- carbon [Fd-3m], complex of substitutional O and substitutional Mg, charge -1, spin 1/2, about Cs symmetry, nucleus: C with 4 C at 1.50 to 1.56 Å, 1.5 Å from the atom with the most spin: HSE06 smallest-magnitude principal component of the carbon-13 HFC tensor -21.0 MHz, ¹³C hyperfine tensor eigenvalue with the second-largest absolute value -22.5 MHz, largest-magnitude principal component of the carbon-13 HFC tensor -24.0 MHz, core spin-polarisation contribution to the ¹³C Fermi contact term 3.32 MHz
- 3C-SiC [F-43m], Si on C's site, 3C polytype, charge +1, spin 1/2, about Cs symmetry, nucleus: C with 4 Si at 1.88 to 1.89 Å, 3.12 Å from the atom with the most spin: HSE06 smallest-magnitude principal component of the carbon-13 HFC tensor 0.58 MHz, ¹³C hyperfine tensor eigenvalue with the second-largest absolute value 0.73 MHz, largest-magnitude principal component of the carbon-13 HFC tensor 12.7 MHz, core spin-polarisation contribution to the ¹³C Fermi contact term -4.47 MHz